Within HSE06 hybrid DFT, Li5CuS3 (C2/c, #15) is found to have a theoretical band gap of 3.5 eV.
HfNi6Si4 (P-6m2, #187) was studied in r2SCAN meta-GGA, where its average volume of hafnium atoms by Bader partitioning equals 13.2 Å^3, its average volume of nickel atoms by Bader partitioning equals 11.9 Å^3 and its average volume of silicon atoms by Bader partitioning equals 11.7 Å^3.
Within r2SCAN meta-GGA, LaPt3Sn (P4mm, #99) is found to have a spectral reflectance R(λ) at 450 nm of 49 %, a spectral reflectance R(λ) at 550 nm of 54 %, a spectral reflectance R(λ) at 633 nm of 59 % and a spectral reflectance R(λ) at 650 nm of 58 %.
Rb2MgPu3O12 (P-1) was studied in r2SCAN+U, where its average volume of rubidium atoms by Bader partitioning equals 30.9 Å^3, its average volume of magnesium atoms by Bader partitioning equals 4.6 Å^3, its average volume of plutonium atoms by Bader partitioning equals 13.5 Å^3 and its average volume of oxygen atoms by Bader partitioning equals 16.4 Å^3.
CaRhGe3 (I4mm) was studied in r2SCAN meta-GGA, where its real part of the dielectric constant at a wavelength of 633 nm equals -7.9 and its imaginary part of the dielectric function at 633 nm equals 11.
SrAg5Ga7 (Imm2, #44) was studied in r2SCAN meta-GGA, where its CIE L* equals 87, its color coordinate a* equals 0.00, its b* (CIELAB color) equals 1 and its chroma C* equals 1.
Within r2SCAN meta-GGA, V2Co2Rh (P4/mbm, #127) is found to have a modulus of the cobalt nuclear quadrupole coupling e²Qq/h of 48.5 MHz, a highest NQR transition frequency for Co of 9.80 MHz, a rhodium electric field gradient (Vzz) of 2.09 ×10²¹ V/m² and an EFG asymmetry (Rh) of 0.00.
Within r2SCAN meta-GGA, LaBiO3 (P21/m, #11) is found to have an average volume of lanthanum atoms by Bader partitioning of 18.4 Å^3, an average volume of bismuth atoms by Bader partitioning of 21.5 Å^3 and an average volume of oxygen atoms by Bader partitioning of 15.3 Å^3.
Within r2SCAN meta-GGA, Ag6Al (I4/mmm, #139) is found to have an imaginary part of the interband dielectric function at 3 eV of 4.3 and an imaginary part of the interband dielectric function at 5 eV of 3.5.
Within r2SCAN+rVV10, KCuSe3 (C2/c, #15) is found to have a potassium electric field gradient (Vzz) of -0.89 ×10²¹ V/m², an EFG asymmetry (K) of 0.47, a modulus of the potassium nuclear quadrupole coupling e²Qq/h of 1.30 MHz, a highest NQR transition frequency for K of 0.675 MHz, a copper electric field gradient (Vzz) of 4.74 ×10²¹ V/m² and an EFG asymmetry (Cu) of 0.64.
CaRh4Si3 (P4/mmm, #123) was studied in r2SCAN meta-GGA, where its average Bader charge of Ca equals 1.41 e, its average Bader charge of Rh equals -0.86 e and its average Bader charge of Si equals 0.68 e.
Within r2SCAN meta-GGA, Ti6CoNi (I4/mmm, #139) (remark: metallic, and in good metals electrons carry most of the heat) is found to have a Pugh's ductility index (B/G) of 2.10, a longitudinal wave velocity of 6.12 km/s, a S-wave velocity VS of 3.30 km/s, an average sound speed v_avg of 3.69 km/s, a T_Debye of 443 K and a κL,min of 1.2 W/m·K.